Simulation summary

H-type lanthanum disilicate by r2SCAN -> hole mass (at 20° from b) 9.6 m_e, hole mass (at 20° from the normal to the bc plane) 16 m_e